Calculated properties

Task: estimate the DFT-r2SCAN result for a dangling bond on an As atom back-bonded to one As, one Ga and one In, near the interface between Al₂O₃ and In₀.₅Ga₀.₅As(001) terminated by As (1.4 Å into the In0.5Ga0.5As from interface 2, the lower As-terminated (001) face of In0.5Ga0.5As against Al2O3, total charge 0, reaction: As-H + H′2 → As-H′ + HH′) (remark: one path at one site in one model; an end point may not be fully relaxed; not checked against measurements).
Answer: energy of the final state relative to the neutral passivated site alone and H2 in the gas 0.15 eV

Q: What does HISS give for a Ge DB backed by three Ge atoms near the Ge(001)/HfO₂ interface (0.7 Å into the Ge from interface 2, the lower (001) face of Ge against HfO2, total charge 0, reaction: Ge-H + H′2 → Ge-H′ + HH′) (remark: one path at one site in one model; an end point may not be fully relaxed; not checked against measurements)?
A: The energy of the final state relative to the neutral passivated site alone and H2 in the gas is 0.07 eV.